tetragonal WMo2 (space group P4/mmm, No. 123), at the lattice parameters of TaMo2 / r²SCAN / calculated band gap: 0.00 eV
trigonal Sr2CoZnO2Se2 (space group P3m1, No. 156), uniaxial [11-20] strain of -0.5% / GGA-PBEsol (remark: not the ground state; doubtful: the k-mesh, or the interpolation on it, may be too coarse) / total magnetic moment per atom: 0.37 μB per atom
tetragonal Mo4CoP (space group I422, No. 97) / r²SCAN / average volume per atom: 13.8 Å3/atom
orthorhombic InAlPSb (space group Pmm2, No. 25), at the lattice parameters of InGaPSb / r²SCAN / frequency of the lowest Γ-point optical mode (negative values denote imaginary frequencies): 35.65 1/cm
tetragonal CsRbH2Br4 (space group I422, No. 97) / HSE / calculated E_g^dir: 5.559 eV
MgTiIrIn (space group F-43m) / PET-OMat-S (machine-learned potential) / bulk modulus B: 133 GPa
orthorhombic Nb2C (diniobium carbide) (space group Pnnm, No. 58) / MACE-MPA-0 (machine-learned potential) / formation energy per atom: -0.51 eV per atom [experiment: Nb2C (β): formation enthalpy -195 kJ/mol (298.15 K)]
cubic Ar (argon) (space group Pm-3n, No. 223), 6 GPa / r2SCAN+D3(BJ) / average volume per atom: 24.9 Å3/atom
rhombohedral LuZnPO (space group R-3m, No. 166) / MACE-MPA-0 (machine-learned potential) / elastic constant C44: 44.87 GPa / polycrystalline Poisson's ratio ν (Hill average): 0.291 / polycrystalline P-wave velocity: 4.931 km s⁻¹ / shear sound speed (polycrystalline): 2.676 km s⁻¹ / Debye temperature Θ_D from the average sound velocity: 352.7 K
Sn7Ge4Si (space group P3m1), +0.8% biaxial strain in the (0001) plane / r²SCAN / strain along the (0001) plane normal: -0.414 %
B11 TiAg (space group P4/nmm, No. 129), +2.4% shear deformation between [100] and [001] / HSE / calculated band gap: 0.00 eV
chalcopyrite copper gallium sulfide (space group I-42d, No. 122) / GGA-PBEsol / frequency of the lowest Γ-point optical mode (negative values denote imaginary frequencies): 83.63 1/cm